Simulation summary

- ScNi4B (P6/mmm), partner: Ru(0001): r²SCAN adhesion work on the Ru(0001) surface (r2SCAN meta-GGA) 4.80 J m⁻²